First-principles data

With rev-vdW-DF2, we obtain for H adatom on Rh(211) precovered with 15.0 H atoms per nm² (supercell area of 1.07 nm²) (remark: this method missed its lab check on clean surfaces) an E_form (ref. H2(g)) of -0.37 eV and a change in adsorption energy relative to the clean surface (positive = weaker binding) of 0.19 eV.
With r2SCAN meta-GGA, we obtain for interstitial oxygen in amorphous InGaZnO4 (at a site where it rests at charge 0 as a peroxide ion, with O bonded to Ga at 1.86 Å, and O bonded to Zn at 2.01 Å, In at 2.15 Å, Fermi level at the conduction band minimum, against ½O2) (remark: a learned potential made the glass; not checked against measurements, and a related check on crystals missed; a single hole may be bound too weakly; one site in one model) an E_f (q = -1) of 0.11 eV.
Calculations on CH3CHCHC adsorbed on the Mo (110) facet with r²SCAN+rVV10//rev-vdW-DF2 (remark: the same calculation in rev-vdW-DF2 missed its lab check) yield a formation energy with CH4(g) and H2(g) as reference states of 2.72 eV.
With RPBE//rev-vdW-DF2, we obtain for Ru(cyclo[C(CHCH3)CHCHCHCH]) adsorbed on Ru(0001) (remark: the same calculation in rev-vdW-DF2 missed its lab check) an energy of formation from Ru(s), CH4(g) and H2(g) of 9.09 eV.